Q: What does B2GP-PLYP-D3(BJ)//ωB97X-D3(BJ) give for the gas-phase dissociative ionization e⁻ + RhCp(NCMe) → RhCp + MeCN⁺ + 2 e⁻ (NCMe: acetonitrile) (remark: not checked against measurements)?
A: The thermochemical reaction threshold ΔE(0 K) is 13.26 eV.

Q: What does r2SCAN+rVV10 give for a Ru atom (bonded to 9 C, and to Si of the surface) of intact adsorbed RuCp2 on clean Si(100)-p(2×2) with buckled dimers (coverage = 0.85/nm2) (remark: partly dissociated, with a bond stretched by over 18%)?
A: The smallest bond length d(Ru–C) is 2.13 Å, the d_max(Ru–C) is 2.26 Å, the ruthenium–silicon bond distance to the surface is 2.40 Å and the height h above the top non-H atom of the adsorbate-free slab is 2.2 Å.

Q: What does rev-vdW-DF2 give for the decomposition of adsorbed Al(iPr-amd)Cl₂ to adsorbed AlCl₂ and adsorbed N,N'-diisopropylacetamidinate on the CoAl(110) surface terminated by both aluminum and cobalt (iPr-amd: N,N'-diisopropylacetamidinate) (remark: this method puts whole depositions too far uphill; the program warned about an electronic state)?
A: The reaction energy for separately adsorbed reactants and products is -0.10 eV.

Task: estimate the r2SCAN+rVV10 result for MeSH adsorbed on bare W(110) (molecular adsorption, coverage 0.88 nm⁻²) (remark: at best metastable, as a reacted form is lower in r2SCAN+rVV10).
Answer: E_def,surf 0.11 eV, distortion energy of the adsorbate, E_dist,ads 0.02 eV, interaction energy (E_int) of the distorted fragments, adsorbate and surface -2.02 eV, non-local van der Waals contribution to the adsorption energy -0.34 eV, ΔE_ZPE on adsorption 0.05 eV and top harmonic vibrational wavenumber of the adsorbate 3147 cm⁻¹

Task: estimate the HSE06 ΔSCF result for a Si atom (bonded to 1 F at 1.61 Å and 3 Si at 2.36 to 2.42 Å; bonded to the added F; 0.8 Å into the Si from the interface) at a Si dangling bond (backed by three Si) with added F (charge 0; 0.1 Å into the Si from the interface) in a stack of model 3 of the SiO₂/Si(001) interface (remark: atoms' shifts narrowly missed their lab check; one small model of the interface; the frozen core made Si's shifts 12% too large in test molecules).
Answer: ΔBE(Si 2p) vs. the interior mean of defect-free Si 1.24 eV

Q: What does RPBE//r2SCAN+rVV10 give for H-covered Ir(111) at a coverage of 15.7 H atoms/nm², starting from the clean surface (surface area of 0.76 nm² per cell) (remark: r2SCAN+rVV10 missed its lab check on level shifts)?
A: The electron work function is 4.80 eV and the ΔΦ relative to the unmodified surface is -0.56 eV.

Q: What does optB88-vdW//r2SCAN+rVV10 give for the reaction OH* + pyrrole → NC4H4* + H2O on a-SiO₂ (4.1 OH/nm²) (A = 1.45 nm² per cell) (remark: not checked against measurements; one patch of a glass that a learned potential made; the slab has a lower form)?
A: The reaction energy to the adsorbed products, relative to the separated reactants is 0.37 eV, the overall reaction energy, separated reactants to separated products is 0.52 eV and the byproduct desorption energy, E_des is 0.15 eV.

Task: estimate the hybrid DFT (HSE06) result for a Hf atom (bonded to 5 O at 1.92 to 2.14 Å; 4.0 Å into the amorphous HfO2 from the interface) in a stack of amorphous HfO2 on amorphous In3GaZn2O8 (remark: one small model of the interface).
Answer: ground-state intrinsic atomic orbital charge q_IAO of Hf 1.54 e

Q: What does r2SCAN + T-matrix and Boltzmann transport give for substitutional W on the B site (W_B) in c-BN (charge 0, 1 unpaired e⁻, defect conc. 1E20/cm³) (remark: this method missed its lab check; leaves out scattering by the defect's spin or reorientation; the force constants are rough)?
A: The κ_lat at 300 K with the defects modeled as pure mass disorder is 318 W m-1 K-1 and the lattice thermal conductivity at 300 K with defect scattering from force-constant changes only is 315 W m-1 K-1.

Q: What does r2SCAN+rVV10 give for monoclinic (P21/c) Hf0.5Zr0.5O2 with Ca on 6.25% of the cation sites and compensating vacancies on 3.12% of the O sites (clamped to the polar phase's (001) plane at 0% biaxial strain, in its own lowest orientation, one quasi-random Hf15Zr15Ca2O62 cell) (remark: not checked against measurements)?
A: The pseudocubic short-axis length is 5.045 Å, the middle pseudocubic lattice parameter is 5.257 Å and the pseudocubic long-axis length is 5.289 Å.

Q: What does HSE06-D3(BJ)//r2SCAN+rVV10 give for the reaction InCl3(py)* + 3 H* (on O) → In vacancy holding 3 H + InCl3(py)(g) (py = pyridine) at a top In atom (originally bonded to 5 O) on bare bixbyite In2O3(111) (1.78 nm² cell) (remark: not checked against measurements; a state may be metastable; the last uptake includes an O atom's return to its site)?
A: The desorption energy of the volatile etch product is 2.82 eV.

Task: estimate the DD-RSH-CAM result for substitutional C on the In site (C_In) in Al7 In1 N8 (space group No. 8) (ordered alloy) (remark: a charge may not be stable; this method missed its lab check on levels).
Answer: E_ZPL (hole capture, initial charge 0) 4.35 eV, Franck–Condon shift for hole capture at charge 0 1.27 eV, mean phonon energy ħω for hole capture at q = 0 79 meV, lower bound on the Huang–Rhys factor S for hole capture in charge state 0 16.1, classical hole capture barrier from the configuration coordinate diagram (initial charge 0) 1.87 eV and photoluminescence peak energy for radiative recombination of a valence-band hole with the defect in charge state 0 3.08 eV